RPBE on r2SCAN geometries predicts that the recoil ejection of HfBr from the surface of HfO2(-111) (monoclinic), bare slab with 0.8 HBr per nm² added (outward-normal kick to the whole HfBr group incl. shared ligands, 6 Hf-O and 2 Br-Hf bonds to the surface, Hf 2.03 Å below the highest atom, 1.31 nm² cell, 0 K) (remark: not checked against measurements) has a frozen-atom removal energy (to take neutral HfBr far away with every atom frozen) of 20.99 eV.
r2SCAN predicts that the recoil ejection of Si from the surface of (2×1)-reconstructed silicon (100) surface with one fluorine atom bonded to each dimer atom (θ = 0° kick along the outward normal to Si, anchored by 4 Si-Si bonds, 2.71 Å below the highest atom, 1.18 nm² cell, 0 K) (remark: this method missed its lab check on differences between elements' cohesive energies) has a frozen-atom removal energy (to take neutral Si far away with every atom frozen) of 8.98 eV.
HSE06 on r2SCAN geometries predicts that the recoil ejection of SiH from the surface of Si0.5Ge0.5(100)-(2×1) with one H per dimer atom plus 1.6 additional O per nm² (Si at z_top − 1.36 Å (z_top = highest atom), SiH kicked as one unit along the outward normal, bonded to the surface via 2 Si-Ge and 1 Si-O, A = 1.22 nm², T = 0 K) (remark: not checked against measurements) has a frozen-atom removal energy (to take neutral SiH far away with every atom frozen) of 8.33 eV.